Calculated properties

## manganese impurity at the asymmetric Σ9 CSL boundary on (111)/(-1-15), tilted about [1-10], in fcc Cu, 1.00 nm² per solute atom
r2SCAN results
remark: not checked against measurements
E(solute at its as-cleaved free-surface site) − E(solute on a substitutional site in bulk Cu): -0.12 eV